Calculated properties

MnGa5 (space group I4/mcm), Zn substituting for Ga (9-fold site), 1 in 20 / r2SCAN+rVV10 / density of states within about 0.4 eV of the Fermi energy: 0.446 states/eV per atom / spin polarisation near the Fermi level: -42.90 % / net spin magnetisation per cell: 11.42 μB / highest spin moment of any atom: 2.969 μB
ScCuIn (space group P6$_3$/mmc, no. 194), neutral Cu-site vacancy, supercell of 36 atoms / r2SCAN+SOC / density of states within about 0.4 eV of the Fermi energy: 0.651 states/eV per atom
rock-salt InAs (space group Fm-3m), Pb substituting for In, 1 in 16 / sX-LDA / density of states within about 0.4 eV of the Fermi energy: 0.489 states/eV per atom
YNb2Ru3 (space group P4/mmm), neutral Ru-on-Nb antisite, 24-atom cell / WC / density of states within about 0.4 eV of the Fermi energy: 0.882 states/eV per atom
ordered Sr$_{0.25}$Ca$_{0.75}$Mg (space group P4/mmm, no. 123) / r²SCAN / density of states within about 0.4 eV of the Fermi energy: 0.802 states/eV per atom
In$_6$N$_2$P$_3$Sb (space group Pm, no. 6), Te dopant on a P site (site 2 of 3), on 1 of 6 sublattice sites / HSE / density of states within about 0.4 eV of the Fermi energy: 0.114 states/eV per atom
SrNiSi$_2$ (space group R3m, no. 160), neutral Sr-site vacancy, supercell of 32 atoms / HSE / density of states within about 0.4 eV of the Fermi energy: 0.201 states/eV per atom
Pt$_2$CuAl (space group P4/mmm, no. 123), Ag dopant on a Cu site, on 1 of 8 sublattice sites / r²SCAN / density of states within about 0.4 eV of the Fermi energy: 0.208 states/eV per atom
Fe$_7$Al$_4$Ge$_6$ (space group Im-3m, no. 229), Cu dopant on a Fe site (6-fold site), on 1 of 14 sublattice sites / GGA-PBEsol / density of states within about 0.4 eV of the Fermi energy: 0.622 states/eV per atom / spin polarisation near the Fermi level: -57.06 % / highest spin moment of any atom: 1.371 μB
YNi$_4$As$_2$ (space group P4$_2$/mnm, no. 136) / HSE / density of states within about 0.4 eV of the Fermi energy: 0.510 states/eV per atom
AlB2-type tantalum diboride (space group P6/mmm, no. 191), Ti dopant on a Ta site, on 1 of 8 sublattice sites / GGA-PBEsol / density of states within about 0.4 eV of the Fermi energy: 0.301 states/eV per atom
Gd$_6$FeBi$_2$ (space group P-62m, no. 189), Sb dopant on a Bi site, on 1 of 6 sublattice sites / r²SCAN / density of states within about 0.4 eV of the Fermi energy: 0.667 states/eV per atom / spin polarisation near the Fermi level: 8.50 % / net spin magnetisation per cell: 145.1 μB / highest spin moment of any atom: 7.540 μB
Ca2Ir3Si (space group R-3m), neutral Ir-on-Si antisite, 24-atom cell / BLYP / density of states within about 0.4 eV of the Fermi energy: 0.639 states/eV per atom
Y$_2$Pt$_9$Sb (space group P4/mmm, no. 123) / optPBE-vdW / density of states within about 0.4 eV of the Fermi energy: 0.500 states/eV per atom
Mo7CrN8 (space group P3m1) / r2SCAN+rVV10 / density of states within about 0.4 eV of the Fermi energy: 0.388 states/eV per atom
Ti2Pt2Se5Te3 (space group P3m1), Sb substituting for Te (site 2 of 3), 1 in 9 / rVV10 / density of states within about 0.4 eV of the Fermi energy: 0.555 states/eV per atom / spin polarisation near the Fermi level: 7.99 % / net spin magnetisation per cell: 0.507 μB / highest spin moment of any atom: 0.172 μB